Simulation summary

Within rev-vdW-DF2, the surface reaction AlHI2_ads → AlI2_ads + H_ads on CoAl(110), Al/Co termination (remark: this method puts whole depositions too far uphill; an adsorbate has partly split; a bond is so stretched that an adsorbate may be little more than its pieces) is found to have a reaction energy E_rxn, non-interacting separate adsorbates of -0.43 eV.

Within RPBE//rev-vdW-DF2, the elementary step Ti(NH2)Br3* + H* → Ti(NH2)Br2* + HBr* on N/Ti-terminated TiN(100) (remark: freeing the products takes more than this barrier; only an estimate, as no saddle converged; a reactant or product has no intact minimum) is found to have an ETS − EIS, with the reactants adsorbed separately as the initial state of 1.92 eV.

Within HSE06 (relaxed in HSE06), N occupying the oxygen site in amorphous 4:1:1 In-Ga-Zn oxide (on O site, pre-defect bond distances 1.98 Å to Ga and 2.11/2.23/2.43 Å to In) (remark: a learned potential made the glass; not checked against measurements, and a related check on crystals missed; one site in one model) is found to have a (+1/0) defect level below the bottom of the conduction band of 0.56 eV, a (0/−1) defect level below the bottom of the conduction band of 0.74 eV, a (+1/−1) defect level above the top of the valence band of 1.78 eV, a (+1/0) defect level above the top of the valence band of 1.87 eV and a (0/−1) defect level above the top of the valence band of 1.69 eV.

A W atom (bonded to 6 F, and to O of the surface) of intact adsorbed WF6 on amorphous HfO2 with a surface OH density of 6.7 nm⁻² (surface coverage 0.84 nm⁻²) was studied in PBEsol ΔSCF on r2SCAN+rVV10 geometries (remark: its lab check passed, but had no case like this; one small patch, and a learned potential made the glass; partly dissociated, with a bond stretched by over 18%; its calibration, in a metal, may not carry over; a bond of the surface opens; less sure, as electrons probably drifted into a level that the hole pulls down; functionals disagree widely; less sure for a transition metal in a compound), where its W 4f7/2 core-level binding energy (CLBE, from the surface's pre-adsorption vacuum level, aligned to one measured peak) equals 41.01 eV.